{"compound": "tetragonal Ni₂PtMo", "space_group": "I4/mmm", "method": "LAK", "formation energy [eV/atom]": -0.05}